Calculated properties

r2SCAN run on Mg3Y3AgCuZn (P3), Sn substituting for Zn, 1 in 6 finished: unit-cell edge length a = 7.554 Å, unit-cell edge length c = 4.128 Å, mean distance between the dopant and its 9 nearest neighbours = 3.086 Å, atomic volume change ΔΩ/Ω_0 = 0.656 %
HSE06 run on (10-10) Au3Cu2Zn3 surface (P-62m), thickness t = 12.1 Å (remark: doubtful: it includes the strain energy of another functional's geometry) finished: surface energy = 0.98 J m⁻²
r2SCAN run on Zn8S5Te3 (Cm), Al substituting for Zn (site 6 of 8), 6.25% Al finished: unit-cell edge length a = 27.08 Å, lattice parameter b = 4.063 Å, unit-cell edge length c = 6.902 Å, mean distance between the dopant and its 4 nearest neighbours = 2.427 Å, atomic volume change ΔΩ/Ω_0 = 0.856 %
r2SCAN run on Cr3B2 (P4/mbm), neutral chromium on the boron site (Cr_B), B-rich environment, 30 atoms per supercell (remark: doubtful) finished: formation energy E_f = 4.91 eV